{"compound": "ScSF", "space_group": "No. 59", "method": "rev-vdW-DF2", "mean atomic volume [A^3/atom]": 19}
{"compound": "KrF₃", "space_group": "No. 14", "system": "P = 1 GPa", "method": "HSE06+D3(BJ)", "theoretical band gap [eV]": 4.9}
{"compound": "krypton (Kr)", "space_group": "No. 166", "method": "HSE06+D3", "crystal density [g/cc]": 2.498, "a [angstrom]": 4.287, "experiment": "Kr (solid, Fm-3m): density 3000 kg/m³ (solid at low temperature)"}
{"compound": "NbSn₂TiSe₈", "space_group": "No. 156", "method": "rVV10", "mean atomic volume [A^3/atom]": 25}
{"compound": "Al₄CuNiCo₂", "space_group": "No. 25", "method": "hybrid DFT (HSE06)", "remark": "without LO-TO splitting", "ω_max(Γ) [1/cm]": 376}
{"compound": "Cr₂MnGeS₆", "space_group": "No. 146", "system": "R3 ordering, 100% unlike pairs", "method": "hybrid DFT (HSE06)", "theoretical band gap [eV]": 1.1}
{"compound": "Al₅NiWTi", "space_group": "No. 3", "system": "uniaxial [010] strain of +1.5%", "method": "DFT (r2SCAN)", "a [angstrom]": 4.845, "cell parameter along the b axis [angstrom]": 5.381, "cell parameter along the c axis [angstrom]": 4.965, "crystal density [g/cc]": 6.019, "average nearest-neighbor distance [angstrom]": 2.639, "shortest Ni nearest-neighbour distance [angstrom]": 2.639}
{"compound": "alpha-AuTi", "system": "under biaxial strain of +1.5% in the (110) plane", "method": "r2SCAN+rVV10", "theoretical band gap [eV]": 0.0}
{"compound": "Ni2NbGe2", "space_group": "I4/mmm", "method": "DFT (r2SCAN)", "crystal density [g/cc]": 8.511, "average nearest-neighbor distance [angstrom]": 2.405, "a [angstrom]": 3.669, "cell parameter along the c axis [angstrom]": 10.30, "mean distance between the nickel site and the 4 closest atoms [angstrom]": 2.291}
{"compound": "Cu₃Pt₂Co", "space_group": "No. 47", "system": "under biaxial strain of +0.5% in the (001) plane", "method": "r2SCAN-L", "density of electronic states g(E) within roughly 0.2 eV on either side of the Fermi level [states/eV per atom]": 0.566, "spin polarization around the Fermi energy [%]": -36.32, "largest local spin magnetic moment μ_spin [Bohr magnetons]": 1.932}
{"compound": "ordered In₀.₄Ga₀.₆As", "space_group": "No. 44", "system": "under biaxial strain of +2% in the (001) plane", "method": "MACE-MPA-0 (machine-learned potential)", "ΔE vs. the undeformed cell [meV atom⁻¹]": 3.704, "average in-plane stress (tensile positive) [GPa]": 1.132}
{"compound": "CdAg₂Br₂I₂", "space_group": "No. 1", "method": "optB88-vdW", "ΔEf [eV atom⁻¹]": -0.8}
{"compound": "GaCoRbF₆", "space_group": "No. 149", "method": "WC", "total magnetic moment per atom [Bohr magnetons per atom]": 0.3}
{"compound": "MgCoMn₂", "space_group": "No. 216", "method": "SevenNet-0 (machine-learned potential)", "remark": "not the ground state", "mean atomic volume [A^3/atom]": 14}
{"compound": "Co₃Ti₃Ge₂Si", "space_group": "No. 189", "method": "DFT-PBEsol", "a [angstrom]": 6.078, "cell parameter along the c axis [angstrom]": 3.658, "crystal density [g/cc]": 7.006, "average nearest-neighbor distance [angstrom]": 2.420, "shortest Co nearest-neighbour distance [angstrom]": 2.327, "longest Co–X distance (X = first-shell neighbor) [angstrom]": 2.893}
{"compound": "C₇H₅ClO₂", "space_group": "No. 4", "method": "r2SCAN+D3(BJ)", "theoretical band gap [eV]": 2.4}
{"compound": "Al₂Sc₂YN₅", "space_group": "No. 160", "method": "LAK", "theoretical band gap [eV]": 0.9}
{"compound": "MnCoNi6", "space_group": "Pmm2", "method": "DFT (LDA)", "total magnetic moment per atom [Bohr magnetons per atom]": 1.0}
{"compound": "Zr3N", "space_group": "P6322", "method": "WC", "theoretical band gap [eV]": 0.0}
{"compound": "Sb2AlNAs2", "space_group": "P-3m1", "method": "r2SCAN+D3(BJ)", "remark": "doubtful: it includes the strain energy of another functional's geometry", "ΔEf [eV atom⁻¹]": 0.3}
{"compound": "TaTi₂C", "space_group": "No. 194", "system": "P = 10 GPa", "method": "HSE03", "theoretical band gap [eV]": 0.0}
{"compound": "AlNiWTa", "space_group": "No. 216", "method": "DFT (r2SCAN)", "crystal density [g/cc]": 12.56, "average nearest-neighbor distance [angstrom]": 2.684, "a [angstrom]": 6.199, "mean distance between the tungsten site and the 8 closest atoms [angstrom]": 2.684}
{"compound": "Na4Li4HfTiO8", "space_group": "P-1", "method": "DFT (r2SCAN)", "a [angstrom]": 5.638, "cell parameter along the b axis [angstrom]": 6.256, "cell parameter along the c axis [angstrom]": 6.260, "crystal density [g/cc]": 3.857, "average nearest-neighbor distance [angstrom]": 2.014, "shortest Ti nearest-neighbour distance [angstrom]": 1.949}
{"compound": "yttrium ruthenate pyrochlore", "method": "DFT (r2SCAN)", "mean atomic volume [A^3/atom]": 12}